First-principles data

the reactant complex of the gas-phase oxidative addition Ir(C2H4)(acac) + HI → IrH(C2H4)(acac)I, singlet; acac: acetylacetonate
functional: ωB97M-V//ωB97X-D3(BJ)
remark: not checked against measurements
enthalpy relative to the separated reactants at 298 K: -110.5 kJ mol⁻¹

amorphous Al2O3 with 7.2 F atoms/nm², Cl atom (bonded to Al of the surface) of reacted SiHCl3 (split into Cl2HSi (on O) and Cl (on Al)), adsorbed at an areal density of 0.90/nm²
functional: r2SCAN on r2SCAN+rVV10 geometries
remark: one small patch, and a learned potential made the glass; the surface is metastable, as it has a lower form; other products may be lower
Bader atomic charge q(Cl) in the electronic ground state: -0.79 e
Bader charge on Cl in the core-hole state, including the charge of the hole: 0.04 e
Bader electrons gained by the adsorbate upon core-hole creation (overestimates the charge transfer): 0.15

non-crystalline In–Ga–Zn oxide with [In]:[Ga]:[Zn] = 2:3:1, O atom (bonded to 2 Ga and 1 Zn at 1.83 to 1.97 Å), non-defective cell, melt-quench realization 4
functional: r2SCAN meta-GGA
remark: such values missed their lab check; a learned potential made the glass
electric quadrupole coupling constant C_Q of the O-17 nucleus: 4.28 MHz
asymmetry parameter η of the electric field gradient tensor: 0.60

monoclinic HfO2, Ti–Mg defect pair (TiHf–MgHf), spin magnetic moments of 0 and 1 μB in charge states 0 and -1, respectively, metastable in charge state -1
functional: HSE06 hybrid DFT
remark: one charge is never the lowest (negative U)
mass-weighted atomic displacement between the relaxed 0 and -1 charge states: 1.68 amu^½ Å
largest single-atom relaxation between charge states 0 and -1: 0.15 Å